DFT results

Task: estimate the LDA result for Hf2TiSiGe [Pmc21] (remark: doubtful: it includes the strain energy of another functional's geometry).
Answer: energy relative to the composition-weighted average of Hf$_2$TiSi$_2$ and Hf$_2$TiGe$_2$ in their P4/mbm forms 0.904 meV/atom